TlScCr2O8 in P-3m1, No. 164 by r²SCAN → 3d-projected electron count per Cr site in the occupied bands 3.9, VBM-referenced center of mass of the occupied Cr 3d partial DOS -3.69 eV, 2p-projected electron count per O site in the occupied bands 4.7, VBM-referenced center of mass of the occupied O 2p partial DOS -2.10 eV